Simulation summary

Within r2SCAN+rVV10, C12H24MgO2 (space group P-1) is found to have an elastic constant C24 of 0.0 GPa, an elastic constant C25 of 2.6 GPa, an elastic constant C26 of 0.4 GPa, an elastic constant C34 of -1.4 GPa, an elastic constant C35 of -1.6 GPa and an elastic constant C36 of -2.6 GPa. the Ca-Ni-Rh compound Ca2Ni3Rh (space group R-3m) was studied in r2SCAN, where its elastic constant C11 equals 174 GPa, its elastic constant C12 equals 72.7 GPa, its elastic constant C13 equals 78.2 GPa, its elastic constant C33 equals 192 GPa, its elastic constant C44 equals 50.5 GPa and its elastic constant C14 equals 10.6 GPa. barium strontium iron oxide (BaSr4Fe5O15) (space group P4/mmm) was studied in r2SCAN+U, where its elastic constant C11 equals 277 GPa, its elastic constant C12 equals 106 GPa, its elastic constant C13 equals 103 GPa, its elastic constant C33 equals 274 GPa, its elastic constant C44 equals 111 GPa and its elastic constant C66 equals 113 GPa. Within r2SCAN+rVV10, K2PS5 (space group P-1) is found to have an elastic constant C44 of 14.4 GPa, an elastic constant C55 of 11.9 GPa, an elastic constant C66 of 6.8 GPa, an elastic constant C14 of 0.3 GPa, an elastic constant C15 of 3.0 GPa and an elastic constant C16 of 2.0 GPa. manganese titanium sulfide (MnTi2S4) (space group C2/m) was studied in r2SCAN, where its elastic constant C46 equals -10.3 GPa. Within r2SCAN+rVV10, SrLaCuTe2Se (space group Cmcm) is found to have an elastic constant C44 of 18.1 GPa, an elastic constant C55 of 25.7 GPa and an elastic constant C66 of 35.3 GPa. Within r2SCAN+rVV10, yttrium selenide (YSe3) (space group C2) is found to have an elastic constant C11 of 58.7 GPa, an elastic constant C12 of 18.9 GPa, an elastic constant C13 of 20.0 GPa, an elastic constant C22 of 87.8 GPa, an elastic constant C23 of 16.1 GPa and an elastic constant C33 of 65.1 GPa. Within r2SCAN, cesium persulfate (space group P2_1/c) is found to have an elastic constant C11 of 30.2 GPa, an elastic constant C12 of 14.3 GPa, an elastic constant C13 of 16.0 GPa, an elastic constant C22 of 18.8 GPa, an elastic constant C23 of 10.6 GPa and an elastic constant C33 of 36.1 GPa. Within r2SCAN, scandium zirconium boride (Sc3ZrB8) (space group P6/mmm) is found to have an elastic constant C11 of 532 GPa, an elastic constant C12 of 46.0 GPa, an elastic constant C13 of 75.4 GPa, an elastic constant C33 of 409 GPa and an elastic constant C44 of 203 GPa. terbium iron carbide (Tb2FeC4) (space group Ibam) was studied in r2SCAN, where its elastic constant C44 equals 53.5 GPa, its elastic constant C55 equals 73.0 GPa and its elastic constant C66 equals 44.7 GPa. calcium copper cobalt oxide (CaCu3Co4O12) (space group Im-3) was studied in r2SCAN+U, where its elastic constant C11 equals 380 GPa, its elastic constant C12 equals 131 GPa and its elastic constant C44 equals 115 GPa. potassium magnesium hydride (K2MgH4) (space group I4/mmm) was studied in r2SCAN, where its elastic constant C11 equals 51.5 GPa, its elastic constant C12 equals 14.0 GPa, its elastic constant C13 equals 11.5 GPa, its elastic constant C33 equals 43.9 GPa, its elastic constant C44 equals 15.2 GPa and its elastic constant C66 equals 30.3 GPa. Within r2SCAN+rVV10, AgTeSe3 (space group C2/m) is found to have an elastic constant C11 of 33.0 GPa, an elastic constant C12 of 23.2 GPa, an elastic constant C13 of 7.8 GPa, an elastic constant C22 of 78.1 GPa, an elastic constant C23 of 23.5 GPa and an elastic constant C33 of 43.3 GPa. Within r2SCAN+rVV10, RhOF (space group Pmmn) is found to have an elastic constant C11 of 293 GPa, an elastic constant C12 of 39.7 GPa, an elastic constant C13 of 41.9 GPa, an elastic constant C22 of 449 GPa, an elastic constant C23 of 21.6 GPa and an elastic constant C33 of 77.9 GPa. Within r2SCAN, La2SiO4Se (space group Pbcm) is found to have an elastic constant C11 of 200 GPa, an elastic constant C12 of 76.5 GPa, an elastic constant C13 of 52.8 GPa, an elastic constant C22 of 166 GPa, an elastic constant C23 of 66.6 GPa and an elastic constant C33 of 178 GPa. Mg2Fe3Sb (space group R-3m) was studied in r2SCAN, where its elastic constant C11 equals 167 GPa, its elastic constant C12 equals 62.9 GPa, its elastic constant C13 equals 47.0 GPa, its elastic constant C33 equals 183 GPa, its elastic constant C44 equals 52.8 GPa and its elastic constant C14 equals 12.1 GPa. Cu2CdGeTe3Se (space group Cm) was studied in r2SCAN+rVV10, where its elastic constant C46 equals -0.3 GPa. Within r2SCAN+U, calcium bismuth manganese oxide (Ca3BiMn4O12) (space group Pm) is found to have an elastic constant C44 of 115 GPa, an elastic constant C55 of 67.5 GPa, an elastic constant C66 of 103 GPa, an elastic constant C15 of -3.5 GPa, an elastic constant C25 of 3.3 GPa and an elastic constant C35 of -4.6 GPa. silver indium gallium telluride (AgInGa4Te8) (space group C2) was studied in r2SCAN+rVV10, where its elastic constant C44 equals 26.4 GPa, its elastic constant C55 equals 13.2 GPa, its elastic constant C66 equals 26.7 GPa, its elastic constant C15 equals 0.4 GPa, its elastic constant C25 equals 0.1 GPa and its elastic constant C35 equals -0.4 GPa. the Zr-Ru-Rh compound Zr4Ru2Rh (space group R-3m) was studied in r2SCAN, where its elastic constant C11 equals 224 GPa, its elastic constant C12 equals 114 GPa, its elastic constant C13 equals 128 GPa, its elastic constant C33 equals 199 GPa, its elastic constant C44 equals 70.0 GPa and its elastic constant C14 equals 29.4 GPa. Cu2Mn3Sn(PO4)6 (space group P1) was studied in r2SCAN+U, where its elastic constant C45 equals 8.1 GPa, its elastic constant C46 equals 1.7 GPa and its elastic constant C56 equals -11.2 GPa. the Sc-Pt-Cu compound ScPtCu2 (space group I4/mmm) was studied in r2SCAN, where its elastic constant C11 equals 216 GPa, its elastic constant C12 equals 131 GPa, its elastic constant C13 equals 122 GPa, its elastic constant C33 equals 192 GPa, its elastic constant C44 equals 85.5 GPa and its elastic constant C66 equals 28.7 GPa. Y6NiSn2 (space group P-62m) was studied in r2SCAN, where its elastic constant C11 equals 98.7 GPa, its elastic constant C12 equals 35.3 GPa, its elastic constant C13 equals 57.9 GPa, its elastic constant C33 equals 64.6 GPa and its elastic constant C44 equals 43.5 GPa. Within r2SCAN, HfRh2IrB (space group P4/mmm) is found to have an elastic constant C11 of 438 GPa, an elastic constant C12 of 159 GPa, an elastic constant C13 of 157 GPa, an elastic constant C33 of 486 GPa, an elastic constant C44 of 97.1 GPa and an elastic constant C66 of 91.6 GPa.